Computed values

Compound; Space group; Case; Theory; Result
SiC; P63mc; Nb on Si's site at the C core of the basal 90° Shockley partial, 4H polytype, Burgers vector 1/3⟨1-100⟩, line along ⟨11-20⟩, glide plane (0001), core structure: glide set, with the single-period reconstruction, one defect per 12.3 Å of line; r2SCAN meta-GGA; "d_min(Nb–X) in bulk, X = any neighboring atom, charge state +1 2.02 Å; net charge on the niobium atom from Löwdin population analysis, for the bulk defect with total charge +1 1.23 e"
platinum; Fm-3m, #225; substitutional Nb on the Pt site at the 1/2⟨110⟩ 60° dislocation, b = 1/2⟨110⟩, line direction ⟨110⟩, slip plane (111), defect spacing of 8.3 Å along the line; GGA-PBEsol; "distance between Nb and its closest neighboring atom in the bulk 2.74 Å; q_Löwdin(Nb), bulk 0.22 e"